amorphous InGaZnO4 (cooled at 3 K/ps), O atom (of a hydroxyl; neighbours Ga at 1.88 Å (which has 4 O), In at 2.18 Å (6 O); H at 0.997 Å; 1.0 Å from the defect) at interstitial H (charge +1; as a hydroxyl; nearest metals Ga at 2.3 Å, In at 2.5 Å, In at 2.8 Å, In at 3.1 Å and Zn at 3.2 Å), 1 eV broadening, energy scale calibrated to ZnO's measured peak by r²SCAN with half a core hole (remark: such values missed their lab check; a learned potential made the glass) -> O K-edge absorption threshold (taken at a cross-section of 0.25 Mb) 533.31 eV, O K-edge XAS centroid (528–548 eV) 540.25 eV, position of the 1st of 2 absorption peaks at the O K edge 534.8 eV, O K-edge NEXAFS peak energy (2nd peak out of 2) 540.8 eV
amorphous 1:4:1 indium-gallium-zinc oxide, O atom (neighbours Ga at 1.83 Å (which has 5 O), Ga at 1.93 Å (6 O), Zn at 2.10 Å (4 O), Ga at 2.12 Å (5 O); 3.88 Å from the defect) at an O vacancy (charge +2; the missing O was bonded to 1 In, 1 Ga and 1 Zn; nearest metals Zn at 2.2 Å, In at 2.4 Å, Ga at 2.7 Å, Ga at 3.2 Å and Ga at 3.8 Å), spectrum broadened by 1 eV, photon energies calibrated using the experimental ZnO peak by r²SCAN with a full core hole (remark: such values missed their lab check; a learned potential made the glass) -> O K-edge absorption threshold (taken at a cross-section of 0.25 Mb) 532.78 eV, O K-edge XAS centroid (528–548 eV) 539.22 eV, position of the 1st of 3 absorption peaks at the O K edge 535.3 eV, O K-edge NEXAFS peak energy (2nd peak out of 3) 541.3 eV, O K-edge photoabsorption peak location (no. 3 of 3) 544.5 eV